With r2SCAN molecular dynamics, we obtain for the recoil ejection of H2O from the surface of originally bare, Si–O–Si-bridged α-quartz SiO2(0001) to which HF has been added at 7.0 per nm² (1.44 nm² cell at 0 K, H2O (no covalent bonds to the surface, O 0.60 Å under the highest atom) kicked as a whole along the outward normal) (remark: not checked against measurements; may be off, as the trajectory didn't conserve energy well; the threshold for a recoil of one of its atoms alone could be quite different) a minimum recoil energy for ejection of 0.818 eV and a recoil-threshold to frozen-atom-removal energy ratio of 1.03.
Calculations on the recoil ejection of Si(OH) from the surface of Si0.5Ge0.5(100) with OH bound to the Si and H bound to the Ge of every dimer, alternately on either side of the row (outward-normal kick to the whole Si(OH) group, 2 Si-Si and 1 Si-Ge bonds to the surface, Si 2.18 Å below the highest atom, 1.22 nm² cell, 0 K) with r2SCAN molecular dynamics (remark: not checked against measurements; a weaker kick sends it skimming sideways, and might free it in the end; the threshold for a recoil of one of its atoms alone could be quite different) yield a minimum recoil energy for ejection of 8.19 eV and a recoil-threshold to frozen-atom-removal energy ratio of 1.34.
Calculations on the recoil ejection of Al from the surface of initially bare Al(111), then modified (added O: 4.8 per nm²) (kick along the outward normal to the Al atom, which has 8 Al-Al and 2 Al-O bonds to the surface and lies 0.70 Å below the highest atom, 0.83 nm² cell at 0 K) with r2SCAN molecular dynamics (remark: this method missed its lab check on differences between elements' cohesive energies) yield a minimum recoil energy for ejection of 6.58 eV and a recoil-threshold to frozen-atom-removal energy ratio of 1.06.
Calculations on the recoil ejection of AlF from the surface of fluorinated α-Al2O3(0001), with 15.3 bridging F per nm², then modified (O replaced by 2 F: 2.2 per nm²) (kick along the outward normal to the group AlF as a whole, which has 4 Al-F bonds to the surface and whose Al lies 1.34 Å below the highest atom, 1.37 nm² cell at 0 K) with r2SCAN molecular dynamics (remark: not checked against measurements; the threshold for a recoil of one of its atoms alone could be quite different) yield a recoil energy threshold for removal of Al as AlF2 of 13.0 eV.
Calculations on the recoil ejection of HfF from the surface of (-111) facet of monoclinic HfO2, bare before replacement of O by 2 F at 1.5 nm⁻² (outward kick normal to the surface on all of HfF including shared ligands, 6 Hf-O and 1 F-Hf bonds to the surface, Hf 1.93 Å below the highest atom, A = 1.31 nm², T = 0 K) with r2SCAN molecular dynamics (remark: not checked against measurements; it passes close to another atom; the threshold for a recoil of one of its atoms alone could be quite different) yield a recoil energy threshold for removal of Hf as HfF2O2 of 24.7 eV.
With r2SCAN molecular dynamics, we obtain for the recoil ejection of Ga from the surface of clean (110) surface of In0.5Ga0.5As (kick 50° from the outward normal at a random open azimuth to the Ga atom with 3 Ga-As bonds to the surface, 0.84 Å below the highest atom, 1.46 nm² cell at 0 K) (remark: not checked against measurements; it passes close to another atom; a weaker kick sends it skimming sideways, and might free it in the end) a minimum recoil energy for ejection of 11.1 eV and a recoil-threshold to frozen-atom-removal energy ratio of 1.90.
Calculations on the recoil ejection of Cl from the surface of (100)-oriented molybdenum with 1.3 × 10¹⁴ chlorine atoms/cm² added to its bare surface (outermost surface Cl, 2-fold coordinated to Mo, kicked straight out along the normal, lateral cell area 0.79 nm², 0 K) with r2SCAN molecular dynamics (remark: this method missed its lab check on differences between elements' cohesive energies; the fragment may still share charge with the slab where its flight was stopped) yield a minimum recoil energy for ejection of 4.74 eV and a recoil-threshold to frozen-atom-removal energy ratio of 1.02.